crystal	symmetry	case	theory	remark	surface energy [J/m²]
RbSiF5	P21/c	(010) surface	r2SCAN+rVV10	-	0.32
BiTaTi2	P4/nmm	(001) face	r2SCAN+rVV10	-	0.27
As4S5	P21/m	(021) face	r2SCAN+rVV10	-	0.20
Ac2MgHfTe6	P21/c	(010) surface	r2SCAN+rVV10	-	0.61
Ru5WZr2B2	P4/mbm	(210) face	r2SCAN meta-GGA	-	3.13
CrAg2Ge8Te11	P1	(130) face	r2SCAN meta-GGA	-	0.28
ScAl3C3	P63/mmc	(10-12) surface	r2SCAN+rVV10	-	2.50
CrLiTe2	P-3m1	(0001) face	r2SCAN meta-GGA	-	0.35
OsRe3Sc2	P63/mmc	(21-30) face	r2SCAN meta-GGA	-	2.75
In3CsBr6	Pnnm	(111) face	r2SCAN+rVV10	perhaps lowered by a distortion	0.21
Zn2InAlAs2S2	P21	(11-1) surface	r2SCAN meta-GGA	-	0.59
CuZrSi	Pnma	(100) face	r2SCAN meta-GGA	-	2.24
Au3Cu3Cs2S4	Cm	(010) face	r2SCAN+rVV10	-	0.37
Sc2B3C	Cmcm	(131) face	r2SCAN meta-GGA	-	1.86
sulvanite-type VCu3Se4	-	(100) face	r2SCAN meta-GGA	-	0.49
Rb2C2O4	Pbam	(211) face	r2SCAN meta-GGA	-	0.28
Pt2W2C	P-3m1	(01-13) face	r2SCAN meta-GGA	-	1.57
Al4NiGeO9	P-1	(-211) face	r2SCAN+U	-	1.67
Au7Cu11Si2	C2	(110) face	r2SCAN meta-GGA	-	1.31
LaTlO3	P63cm	(11-20) face	r2SCAN meta-GGA	-	0.67
PbRh4O8	R-3m	(0001) surface	r2SCAN meta-GGA	-	0.29
H2SiCO	I212121	(001) surface	r2SCAN+rVV10	-	1.57
SnAlTaTi5O	Pmn21	(101) face	DFT (PBEsol)	-	1.86
W3Si	P4/nmm	(001) face	r2SCAN meta-GGA	-	2.32
GaPbF5	P212121	(100) face	r2SCAN meta-GGA	-	0.21
Tl3Pd5	C2/c	(10-1) face	r2SCAN meta-GGA	-	1.00
Os3B4	P63/mmc	(10-12) face	r2SCAN meta-GGA	-	3.17
ordered NiGe0.5Si0.5	Pmn21	(111) face, spin-restricted	r2SCAN meta-GGA	-	1.63
AgCu3I4	Pmn21	(230) surface	r2SCAN meta-GGA	-	0.11
Ta4PtZn2	Cmmm	(112) surface	r2SCAN meta-GGA	-	2.50
V2Mg3O8	Cmce	(131) face	r2SCAN meta-GGA	-	0.96
Al2CuRh	Cmme	(221) face	r2SCAN meta-GGA	-	1.91